{"formula": "gallium zinc oxide (amorphous, 5 Ga per 1 Zn)", "case": "H atom (neighbours Ga at 1.62 Å (which has 3 O), Ga at 1.75 Å (4 O); nearest O at 2.46 and 2.52 Å; H at 2.13 Å) at an O vacancy holding two H (charge 0; as two H on metals; the missing O was bonded to 3 Ga; nearest metals Ga at 1.7 Å, Ga at 1.9 Å, Ga at 2.3 Å, Ga at 3.3 Å and Ga at 3.4 Å)", "xc": "HSE06 on r²SCAN geometries", "remark": "such values missed their lab check, which had only other elements; a learned potential made the glass", "quadrupole coupling C_Q of ²H [MHz]": 0.089, "field-gradient asymmetry η": 0.33}
{"formula": "a-In–Ga–Zn–O with cation ratio In:Ga:Zn = 3:2:1", "case": "O atom (neighbours In at 2.11 Å (which has 6 O), In at 2.16 Å (6 O), Zn at 2.27 Å (5 O), In at 2.32 Å (6 O)), defect-free quenched configuration #3, spectral broadening 1 eV, measured ZnO peak used as the energy calibration standard", "xc": "LAK with a full core hole on r²SCAN geometries", "remark": "such values missed their lab check; a learned potential made the glass", "onset of the O K-edge absorption (where the cross-section reaches 0.25 Mb) [eV]": 531.26, "centroid of the O K-edge absorption (over 528 to 548 eV) [eV]": 537.93, "peak energy of the O K-edge absorption (1st of 2 peaks) [eV]": 532.8, "peak energy of the O K-edge absorption (2nd of 2 peaks) [eV]": 538.7}
{"formula": "indium zinc oxide (amorphous, 1 In per 1 Zn)", "case": "O atom (of a hydroxyl; neighbours In at 2.16 Å (which has 6 O), In at 2.22 Å (5 O); H at 0.978 Å; 0.98 Å from the defect) at interstitial H (charge -1; as a hydroxyl; nearest metals Zn at 2.5 Å, In at 2.6 Å, In at 2.8 Å, Zn at 2.8 Å and In at 3.5 Å)", "xc": "r²SCAN", "remark": "not checked against measurements; a learned potential made the glass; it may ionize in a larger cell; metals trap two of the electrons, and in HSE06 such forms are almost never as stable as charge +1; includes a lasting rearrangement of the glass; without the cell's charged background, about 0.2 eV higher per unit of positive charge; with the core hole its sign may differ", "initial-state O 1s binding-energy shift (relative to its element's mean in the defect-free film) [eV]": 0.45, "initial-state O 1s binding-energy shift (relative to the same atom without the defect) [eV]": 0.38}
{"formula": "amorphous ZrO2 on amorphous Al2O3", "case": "O atom (bonded to 4 Zr at 2.13 to 2.27 Å; 2.3 Å from the defect's centre; 4.2 Å into the amorphous ZrO2 from the interface) at an O vacancy (charge 0; 5.5 Å into the amorphous ZrO2 from the interface) in a stack", "xc": "r²SCAN ΔSCF on HSE06 geometries", "remark": "atoms' shifts narrowly missed their lab check; one small model of the interface", "core-level O 1s binding-energy shift (relative to the same atom without the defect) [eV]": -0.04}
{"formula": "the reactant complex of the gas-phase protolysis AlCl3 + HBr → AlBrCl2 + HCl", "case": "singlet", "xc": "PW6B95-D3(BJ)//ωB97X-D3(BJ)", "remark": "not checked against measurements", "enthalpy at 298 K relative to the separated reactants [kJ/mol]": -34.9}
{"formula": "overall reaction ScI3(g) + (5/4) Si2H6(g) = ScSi(s) + (3/2) SiI2(g) + (15/4) H2(g)", "xc": "r²SCAN+rVV10//rev-vdW-DF2", "remark": "this method missed its lab check, putting depositions too far uphill", "electronic reaction energy [eV]": 2.46, "reaction free energy with each gas at 1 bar (200 °C) [eV]": 0.76, "reaction free energy with each gas at 1 bar (300 °C) [eV]": 0.45, "reaction free energy with each gas at 1 bar (400 °C) [eV]": 0.13}
{"formula": "clean rutile SnO2(110)", "case": "ordered monolayer of the phosphonic acid C7H9O3P (R-PO(OH)2 → RPO3H* + H*, R = benzyl, H* on a surface anion)", "xc": "optB88-vdW on rev-vdW-DF2 geometries", "remark": "not checked against measurements; sensitive to the slab's thickness; a small difference, which magnifies errors; at one density or more, not every molecule is bonded to the surface; at one density or more, a proton has passed between the heads, so the equation gives their average form", "reaction energy per added molecule (on going from 3.11 to 4.66 per nm², negative if favourable) [eV]": -1.7}
{"formula": "H-terminated Ge(100)-(2×1), one H per dimer atom, after substituting F for 1.6 H per nm²", "case": "A = 1.28 nm² per surface cell", "xc": "r²SCAN+rVV10", "remark": "this method missed its lab check on level shifts", "shift of the vacuum level from the unmodified surface (against the potential deep in the slab) [eV]": 0.59}
{"formula": "the transition state of the gas-phase protolysis ReCl5 + CH3CH(CH3)OH → Re(CH3CH(CH3)O)Cl4 + HCl", "case": "triplet path", "xc": "ωB97X-D3(BJ)", "Re-Cl distance (breaking bond) [Å]": 2.55, "Re-Cl Mayer bond order (breaking bond)": 0.51, "H-O distance (breaking bond) [Å]": 1.39, "H-O Mayer bond order (breaking bond)": 0.24, "Re-O distance (forming bond) [Å]": 1.93, "Re-O Mayer bond order (forming bond)": 0.87}
{"formula": "Si(111) with a full monolayer of H in on-top sites", "case": "band of the C-C stretch of CH3 bonded to C (mixed with the N-C stretch of CH2 bonded to C and N; the lower in wavenumber of 2 such; 3 modes per cell) at the reacting site after the step Si-H* + Hf(NEtMe)4 → Si-Hf(NEtMe)3* + HNEtMe, A_cell = 1.2 nm²", "xc": "GGA-PBEsol", "remark": "not checked against measurements; the product may have lower forms; rough, from few k-points", "infrared intensity (per cell, summed over both in-plane directions) [km/mol]": 140}
{"formula": "rutile GeO2", "sg": "P42/mnm", "case": "Os on Ge's site, net spin 2 μB at charge 0 and 1 μB at charge -1", "xc": "DD-r²SCAN", "remark": "such barriers missed their lab check, and real ones can be far lower", "classical capture barrier from the configuration-coordinate curves (electron capture at charge 0) [eV]": 0.00, "Marcus capture barrier (electron capture at charge 0) [eV]": 0.00}
{"formula": "α-cristobalite SiO2(101) with 4.9 single silanols per nm²", "case": "N atom (in C2H7GaN; bonded to 2 H and Ga; accepting an H bond from O) of the adsorbed product of the step O-GaEt2* + NH3 → O-GaEt(NH2)* + C2H6 (earlier: GaEt3 binds at O-H and loses Et as C2H6), coverage 0.61 per nm²", "xc": "HSE06 ΔSCF on r²SCAN+rVV10 geometries", "remark": "its lab check passed, but had no case like this; the product may have lower forms", "core-level N 1s binding energy (from the vacuum level of the adsorbate-free surface, calibrated to one measured line) [eV]": 404.39}
{"formula": "interstitial hydrogen just below the platinum (111) surface", "case": "H coverage 10.6 atoms/nm² (5 per cell), most weakly bound atom at its most stable site 2.15–4.3 Å below the surface, the rest staying adsorbed", "xc": "r²SCAN+rVV10 on rescaled rev-vdW-DF2 geometries", "remark": "the same calculation in rev-vdW-DF2 missed its lab check on pure metals", "energy relative to H on the surface [eV]": 0.92}
{"formula": "gas-phase proton-transfer reaction Mo(OH)F5 + H2O → Mo(OH)2F4 + HF", "xc": "r²SCAN-D4//ωB97X-D3(BJ)", "remark": "the same calculation in ωB97M-V missed its lab check on activation energies", "activation enthalpy at 298 K (from separated reactants, singlet path) [kJ/mol]": 36.7}
{"formula": "HfO2", "sg": "Pca21", "case": "Al on Hf's site next to Si on Hf's site, charge -1, C1 symmetry, local vibrational mode: the 2nd highest of 3, mainly a stretch of O-Si", "xc": "r²SCAN", "remark": "its lab check passed, but had no case like this", "isotope shift of the harmonic wavenumber (³⁰Si in place of ²⁸Si at the defect's Si) [cm-1]": -4.5, "isotope shift of the harmonic wavenumber (¹⁸O in place of ¹⁶O at an O 1.66 Å from the defect's Si) [cm-1]": -30.0}
{"formula": "wurtzite GaN", "sg": "P63mc", "case": "Mn on Ga's site next to a vacancy of N, charge +1, spin 2, about Cs symmetry, nucleus: Ga with 4 N at 1.94 to 1.98 Å, 3.25 Å from the atom with the most spin", "xc": "DD-PBE0 on HSE06 geometries", "remark": "the isotropic part lacks core polarization", "isotropic ⁶⁹Ga hyperfine coupling a [MHz]": 20.2, "axial ⁶⁹Ga hyperfine coupling b (A∥ = a + 2b) [MHz]": 0.94}
{"formula": "a single W adatom on Cu(111) under 1.5% of biaxial tension", "xc": "r²SCAN+rVV10", "remark": "not checked against measurements", "hopping diffusion barrier in the easiest direction [eV]": 0.021}
{"formula": "F on tetragonal WSi2(112), Si-terminated and precovered with 16.9 F adatoms/nm²", "case": "lateral cell area: 1.24 nm²", "xc": "RPBE//rev-vdW-DF2", "remark": "the same calculation in rev-vdW-DF2 missed its lab check on clean surfaces; the surface itself rearranges; the layer rearranges into a lower form than its reference; the layer has a lower arrangement that the search missed; may include a further rebuilding of the surface", "adsorption energy (negative if bound) [eV]": -3.78, "change in adsorption energy from the clean surface (positive if weaker) [eV]": 1.48}
{"formula": "O vacancy near the o-HfO2(100)/a-SiO2 interface", "case": "at a depth of 0.7 Å in orthorhombic HfO2, measured from interface 1", "xc": "r²SCAN", "remark": "one site in one model; the same calculation in HSE06 missed its lab check", "transition level above valence band of orthorhombic HfO2 (0/-1) [eV]": 4.81}
{"formula": "β-Ga2O3", "sg": "C2/m", "case": "N on O's site next to interstitial Ga, charge +1, spin 1/2, on the O site with 3 Ga at a mean 1.87 Å, about Cs symmetry, nucleus: O with 3 Ga at 1.81 to 1.94 Å, 4.41 Å from the atom with the most spin, mean of 4 alike", "xc": "r²SCAN on HSE06 geometries", "remark": "this charge is never the stable one", "quadrupole coupling eQVzz/h of ¹⁷O [MHz]": 5.14, "net spin on the atom (in its Voronoi cell) [electrons]": 0.003}
{"formula": "bare Au(111)", "case": "ordered monolayer of the phosphonic acid C11H26NO3P (R-PO(OH)2 → RPO3H* + ½ H2, R = 11-aminoundecyl)", "xc": "rev-vdW-DF2", "remark": "not checked against measurements; without the herringbone reconstruction; a small difference, which magnifies errors", "reaction energy per added molecule (on going from 3.43 to 3.92 per nm², negative if favourable) [eV]": -1.3, "reaction energy per added molecule (on going from 3.92 to 4.58 per nm², negative if favourable) [eV]": -1.8}
{"formula": "wurtzite AlN with Zn on 16.7% of the cation sites and Zr on 16.7% of the cation sites", "case": "(0001) film at +2% biaxial strain, one quasi-random Al32Zn8Zr8N48 cell, lowest unconstrained path found for polarization reversal in 48 formula units", "xc": "r²SCAN+rVV10", "remark": "not checked against measurements", "switching barrier [meV per formula unit]": 62.3}
{"formula": "Co(0001) (clean surface)", "case": "surface Co atom (bonded to 9 Co, and to As of the adsorbate; 0.1 Å above the adsorbate-free surface's top heavy atom) beside intact adsorbed AsH3, areal coverage of 1.19 per square nanometer", "xc": "r²SCAN on r²SCAN+rVV10 geometries", "remark": "at best metastable, as a reacted form is lower", "Bader charge of Co (ground state) [e]": -0.09, "Bader charge of Co (with the core hole, counting its charge) [e]": -0.14, "local spin moment of Co (ground state) [μB]": 1.54, "local spin moment of Co (with the core hole) [μB]": 0.40}
{"formula": "otherwise adsorbate-free InSb(110) surface", "case": "reaction C(CH3)3* → H* + CH2C(CH3)2(g) (β-hydride elimination; the group's β H atom goes to the In atom that bore the alkyl) at two bonded surface atoms (In-C(CH3)3 and bare Sb), lateral cell area of 1.80 nm²", "xc": "rev-vdW-DF2//r²SCAN+rVV10", "remark": "not checked against measurements", "reaction energy (to the separated products) [eV]": 0.94}
{"formula": "gaseous ZnMe2(OMe2)", "case": "name: (dimethyl ether)dimethylzinc", "xc": "G0W0@ωB97X-D3(BJ)//ωB97X-D3(BJ)", "binding energy of occupied level 1 (counted from the highest, with levels of like energy grouped) [eV]": 8.9}
{"formula": "gas-phase dissociation V(OH)(OEt)3⁺ → V(OH)(OEt)2⁺ + OEt", "xc": "ωB97M-V//ωB97X-D3(BJ)", "remark": "not checked against measurements; a structure keeps a stray imaginary mode", "dissociation energy at 0 K [eV]": 3.15}
{"formula": "the gas-phase ligand exchange Rh(hfac)(CO)2 + SiH3N(CH3)2 → Rh(N(CH3)2)(CO)2 + SiH3OC(CF3)(CHC(CF3)(O))", "case": "hfac: hexafluoroacetylacetonate", "xc": "collision-limit rate theory on PBE0-D3(BJ)//ωB97X-D3(BJ)", "remark": "not checked against measurements; no saddle was found, and the real rate may be far lower", "log10 of an upper bound on the rate constant in cm³ molecule⁻¹ s⁻¹ (100 °C, high-pressure limit)": -28.4, "log10 of an upper bound on the rate constant in cm³ molecule⁻¹ s⁻¹ (200 °C, high-pressure limit)": -24.1, "log10 of an upper bound on the rate constant in cm³ molecule⁻¹ s⁻¹ (300 °C, high-pressure limit)": -21.4, "log10 of an upper bound on the rate constant in cm³ molecule⁻¹ s⁻¹ (400 °C, high-pressure limit)": -19.4}
{"formula": "SiH2CH3 adsorbed on Si-terminated Mo3Si(110) precovered with 7.4 Br per nm²", "case": "1.35 nm² cell", "xc": "r²SCAN+rVV10//rev-vdW-DF2", "remark": "the same calculation in rev-vdW-DF2 missed its lab check on clean surfaces", "formation energy (against CH4(g), SiH4(g) and H2(g)) [eV]": 0.39, "change in adsorption energy from the clean surface (positive if weaker) [eV]": 1.58}
{"formula": "α-aluminum oxide", "sg": "No. 167", "case": "Ni_i center, M_tot = 1 μ_B at q = +3, M_tot = 2 μ_B at q = +2", "xc": "HISS", "remark": "this method missed its lab check", "transition level above valence band (+3/+2) [eV]": 0.92, "transition level below conduction band (+3/+2) [eV]": 8.53}
{"formula": "gallium zinc oxide (amorphous, 2 Ga per 1 Zn)", "case": "Zn atom (with a share of the trapped electrons; neighbours O at 2.04, 2.05 and 2.07 Å; nearest metal Ga at 2.42 Å; 5.19 Å from the defect) at interstitial H (charge -1; as a hydroxyl; nearest metals Ga at 2.4 Å, Ga at 2.6 Å, Ga at 2.8 Å, Ga at 2.9 Å and Ga at 3.1 Å)", "xc": "HSE06 on r²SCAN geometries", "remark": "such values missed their lab check; a learned potential made the glass; metals trap two of the electrons", "quadrupole coupling C_Q of ⁶⁷Zn [MHz]": 15.9, "field-gradient asymmetry η": 0.78}
{"formula": "a-MgSiO3", "case": "one triplet O2 molecule, at one cell's bottleneck, in a ring of 1 Mg, 4 Si and 5 O atoms, centred 1.8 Å from the nearest atom of the undisturbed glass, closest contact O to Mg 2.14 Å", "xc": "rev-vdW-DF2 on r²SCAN+rVV10 geometries", "remark": "not checked against measurements; a learned potential made the glass; the search can miss sites where the gas takes an electron or reacts; a lower path may be missing", "barrier to permeation (highest point of the easiest path through the glass, relative to the free gas) [eV]": 2.81, "barrier to diffusion (highest point of the easiest path through the glass, relative to the lowest site) [eV]": 2.78}
{"formula": "HfZrO4", "sg": "Pc", "case": "N on O's site, on the O site with 2 Hf + 2 Zr neighbours at a mean 2.19 Å, net spin 1 μB at charge +6 and 0 μB at charge +5", "xc": "HISS", "remark": "it has rearranged away from the named sites; one charge is never the lowest (negative U); an unsure charge correction; a lower structure may be missing; the host itself traps this carrier about as well; this method missed its lab check", "transition level above valence band (+6/+5) [eV]": 0.57, "transition level below conduction band (+6/+5) [eV]": 5.92}